Calculated properties

Within r2SCAN+rVV10, the band of the scissor of GeH2 bonded to two Ge (mixed with the scissor of GeH2 bonded to Ge; one mode per cell) at the reacting site after the step Ge2H6(g) → Ge2H5* + H* (at the two atoms of one dimer (bare Si and bare Ge)) on adsorbate-free Si(001)-(2x1) (2.4 nm² cell) (remark: the product may have lower forms) is found to have a harmonic wavenumber of 848 cm^-1 and a harmonic frequency ω of the deuterated analog (D for H) of 604 cm^-1.
The band of the In-O stretch of O bonded to two Ga and In (mixed with the Ga-O stretch of O bonded to two Ga and In; skeletal bend at Ga bonded to five O; one mode per cell) at the reacting site before the step O-GaMe2* + H2O → O-GaMe(OH)* + CH4 (earlier: GaMe3 binds at O-H and loses Me as CH4) on InGaZnO4 (amorphous, surface OH: 6.9 nm⁻²) (1.2 nm² cell) was studied in rev-vdW-DF2 (remark: such values missed their lab check in r2SCAN+rVV10; one small patch, and a learned potential made the glass), where its harmonic wavenumber equals 639 cm^-1.
Within r2SCAN+rVV10, the band of the antisymmetric deformation of CH3 bonded to N (12 modes per cell) at the reacting site after the step O-H* + Hf(NMe2)4 → O-Hf(NMe2)3* + HNMe2 on hydroxylated MgO(111), with 13.1 bridging OH per nm² (0.9 nm² cell) (remark: such values missed their lab check in r2SCAN+rVV10; the product may have lower forms) is found to have a harmonic vibrational frequency (intensity-weighted average) of 1477 cm^-1 and a harmonic frequency ω of the deuterated analog (D for H) of 1064 cm^-1.
Within rev-vdW-DF2, the band of the bend of SiH bonded to three Mo (the lower in wavenumber of 2 such; one mode per cell) at the reacting site before the step SiH3* → SiH2* + H* (earlier: SiH4 dissociates at its bond to H) on clean (110) surface of molybdenum (1.1 nm² cell) (remark: such values missed their lab check in r2SCAN+rVV10) is found to have a harmonic wavenumber of 480 cm^-1.